DFT results

B2GP-PLYP-D3(BJ)//ωB97X-D3(BJ) predicts that gaseous Fe(C2H4)(CO)4 (name: tetracarbonyl(ethylene)iron) (remark: not checked against measurements; spin-contaminated) has an anion vertical detachment energy (anion consists of loosely bound fragments) of 2.55 eV.

r2SCAN-D4//ωB97X-D3(BJ) predicts that gaseous MoBr(CO)2 (name: bromodicarbonylmolybdenum) (remark: not checked against measurements) has a vertical electron detachment energy of the anion of 2.90 eV.